Computed values

r2SCAN+rVV10 run on β-Si3N4(0001) surface terminated with 6.0 OH nm⁻² and 6.0 NH nm⁻², MoCl5 adsorbed, 1.50 nm² periodic slab model (remark: not checked against measurements; includes a surface proton's move; the slab has a lower form) finished: molecular adsorption energy (negative if bound) = -1.64 eV
r2SCAN+rVV10 run on amorphous SiO2 with 4.1 OH per nm², Mo(CO)6 adsorbed on a full inhibitor layer of pivalic acid (bound by tBuCOOH + OH* → C5H9O2* + H2O; 2.8 per nm²), 1.45 nm² cell (remark: not checked against measurements; one patch of a glass that a learned potential made; the slab has a lower form) finished: molecular adsorption energy (negative if bound) = -0.55 eV
rev-vdW-DF2//r2SCAN+rVV10 run on amorphous HfO2 film surface with an areal OH density of 6.7/nm², bis(ethylcyclopentadienyl)ruthenium adsorbed on a full inhibitor layer of acetic acid (bound by AcOH + OH* → C2H3O2* + H2O; 6.7 per nm²), 1.19 nm² periodic slab model (remark: not checked against measurements; one patch of a glass that a learned potential made) finished: molecular adsorption energy (negative if bound) = -0.66 eV
optB88-vdW//r2SCAN+rVV10 run on clean (0001) facet of Ru, MoO2Br2 adsorbed, 1.01 nm² periodic slab model (remark: not checked against measurements; the adsorbed molecule has a nearly broken bond) finished: molecular adsorption energy (negative if bound) = -3.56 eV
optB88-vdW//r2SCAN+rVV10 run on clean (110) facet of W, H2 adsorbed on a full inhibitor layer of butanal (bound by butanal → C4H7O* + ½ H2; 4.0 per nm²), 1.48 nm² periodic slab model (remark: r2SCAN+rVV10 missed its lab check on layers' densities and losses) finished: molecular adsorption energy (negative if bound) = -0.07 eV
HSE06-D3(BJ)//r2SCAN+rVV10 run on amorphous Al2O3 with 7.2 OH per nm², HfCl4 adsorbed on a full inhibitor layer of bis(dimethylamino)dimethylsilane (bound by SiMe2(NMe2)2 + H* → SiC4H12N* + C2H7N; 1.8 per nm²), less one molecule per cell,, 1.11 nm² cell (remark: not checked against measurements; includes a rearrangement of the surface; one patch of a glass that a learned potential made; the slab has a lower form) finished: molecular adsorption energy (negative if bound) = -2.85 eV
rev-vdW-DF2//r2SCAN+rVV10 run on clean TiN(100), MoO2Cl2 adsorbed on a full inhibitor layer of hexamethyldisilazane (bound by SiMe3(NHSiMe3) → Si2C6H18N* + ½ H2; 1.7 per nm²), less one molecule per cell,, 1.78 nm² periodic slab model (remark: not checked against measurements; its electronic state is in doubt) finished: molecular adsorption energy (negative if bound) = -4.32 eV
rev-vdW-DF2//r2SCAN+rVV10 run on bare Mo(110), MoCl5 adsorbed on a full inhibitor layer of diethyl disulfide (bound by Et2S2 → 2 C2H5S*; 2.6 per nm²), less one molecule per cell,, 1.54 nm² cell (remark: not checked against measurements; the inhibitors move aside, over an unknown barrier) finished: molecular adsorption energy (negative if bound) = -6.14 eV
optB88-vdW//r2SCAN+rVV10 run on clean (111) facet of Cu, HfCl4 adsorbed on a full inhibitor layer of 1,3-dimethylimidazol-2-ylidene (bound by IMe → C5H7N2* + ½ H2; 3.4 per nm²), 1.48 nm² periodic slab model (remark: not checked against measurements; the adsorbed precursor has a lower state, perhaps behind a barrier) finished: molecular adsorption energy (negative if bound) = -0.80 eV